DFT results

[DFT (PBEsol)] CuLaAsP (#129): energy of formation = -0.96 eV per atom
[r2SCAN meta-GGA] MoLiNaO₄ (#91): energy of formation = -2.26 eV per atom
[r²SCAN+rVV10] SnTa₃Cs₂Sb₄ (#166): energy of formation = -0.40 eV per atom
[r2SCAN meta-GGA] NaCa2Cu2Si2 (Immm): energy of formation = -0.11 eV per atom